Simulation summary

| Compound | Symmetry | System | Theory | Remark | Result |
|---|---|---|---|---|---|
| elemental silicon | - | diffusion of the C_Si-Vac_Si complex, path: the lowest for long-range travel, charge 0 | DD-r2SCAN | a change of spin could lower the barrier | migration energy 2.67 eV |
| HfN | Fm-3m | Si migration by the interstitial mechanism | PBEsol on r2SCAN geometries | not checked against measurements | migration barrier in all three dimensions 3.16 eV; solution energy at the highest saddle point, relative to bulk Si 10.68 eV; energy cost of the true interstitial over the most stable form, where it replaces a host atom on its site 3.05 eV; diffusion barrier between interstitial sites, excluding paths that rest on a host atom's site 0.37 eV |